Calculated properties

| Compound | Space group | Case | Theory | Remark | E_vac − EF [eV] |
|---|---|---|---|---|---|
| Sr₂P | R-3m | (11-20)-oriented surface, t_film = 8.8 Å | optB88-vdW | - | 2.63 |
| Ni₃Si₄ | R-3m | (11-20)-oriented surface, t_film = 7.2 Å | HSE06 | - | 5.07 |
| Sc₅MgSe₆ | C2/m | (010)-oriented surface, t_film = 11.5 Å | HSE06 | - | 3.04 |
| ZrTaC | - | (110) film, about 9 Å thick (on the ordered crystal's own axes), with Ge for the outermost C | N12 | - | 3.55 |
| Cu4As | I4/m | (110) surface, 8.2 Å film | HSE06 | - | 5.30 |
| Hg₂Yb | - | (11-20) thin film, ca. 10 Å thick, outermost mercury exchanged for magnesium | r2SCAN | - | 3.80 |
| D019 Fe3Ga | P63/mmc | (10-10) surface, 8.8 Å film | HSE06 | doubtful | 4.48 |
| Zn₄Ir₂Ca | I4/mmm | (101)-oriented surface, t_film = 8.2 Å | r2SCAN | - | 4.76 |
| AlIrTiMg | F-43m | (110)-oriented surface, t_film = 17.5 Å | r²SCAN+SOC | - | 4.15 |
| AgCoCl3 | - | neutral Ag vacancy in a sheet, 20-atom cell | HSE06 | not the ground state | 7.22 |
| GaAu₃Mg₄ | P4/mmm | (110)-oriented surface, t_film = 4.6 Å | HSE06 | - | 3.99 |
| Cu3Au-type Mn₃Sb | - | (111)-oriented surface, t_film = 6.5 Å | HSE06 | - | 3.94 |
| CrNbN | P4/nmm | (110)-oriented surface, t_film = 10.6 Å | PBEsol | - | 3.86 |
| BaMg3 | Fm-3m | (110) surface, 11.0 Å film | PBEsol | - | 2.65 |
| CaSr₆Ba₂ | C2/m | (110)-oriented surface, t_film = 10.8 Å | HSE06 | - | 2.34 |
| PdBaAs | P-6m2 | (11-20)-oriented surface, t_film = 4.3 Å | PBEsol+SOC | - | 3.53 |